Simulation summary

amorphous In-Ga oxide (In:Ga = 1:5), O atom (neighbours Ga at 1.86 Å (which has 4 O), Ga at 1.93 Å (4 O), Ga at 1.94 Å (4 O); 2.1 Å from the defect) at an O vacancy (charge +2; the missing O was bonded to 3 Ga; nearest metals Ga at 2.0 Å, Ga at 2.2 Å, Ga at 2.3 Å, Ga at 3.2 Å and Ga at 3.9 Å), 1 eV broadening, energy scale calibrated to ZnO's measured peak by LAK with a full core hole on r2SCAN geometries (remark: not checked against measurements; a learned potential made the glass) -> O K-edge σ_abs at peak 1 of 3 1.08 Mb, O K-edge XAS intensity at the top of peak 2 of 3 (as a cross section) 0.90 Mb, O K-edge XAS peak height (absolute cross section, 3rd of 3 peaks) 0.39 Mb
amorphous In-Ga-Zn oxide (In:Ga:Zn = 1:2:1), O atom (of a hydroxyl; neighbours Ga at 1.99 Å (which has 5 O), Zn at 2.25 Å (4 O), In at 2.28 Å (6 O); H at 1.003 Å; 1.0 Å from the defect) at interstitial H (charge +1; as a hydroxyl; nearest metals Zn at 2.3 Å, In at 2.4 Å, Ga at 2.6 Å, In at 2.6 Å and Ga at 2.8 Å), 1 eV broadening, energy scale calibrated to ZnO's measured peak by r2SCAN with half a core hole (remark: not checked against measurements; a learned potential made the glass) -> O K-edge σ_abs at peak 1 of 3 1.12 Mb, O K-edge XAS intensity at the top of peak 2 of 3 (as a cross section) 1.36 Mb, O K-edge XAS peak height (absolute cross section, 3rd of 3 peaks) 0.54 Mb